Simulation summary

SnGe3 (C2/m) was studied in DFT-PBEsol, where its lattice constant a equals 13.87 Å, its lattice constant b equals 4.147 Å, its lattice constant c equals 7.268 Å, its density equals 5.430 g/cm³, its mean distance to the nearest neighbour equals 2.519 Å and its β of the conventional cell equals 99.93 °.
Within DFT-PBE, niobium on the molybdenum site (Nb_Mo) in orthorhombic MoW (Cmmm, no. 65) (25% Nb) is found to have a density of states within about 0.4 eV of the Fermi level of 0.500 states/eV per atom.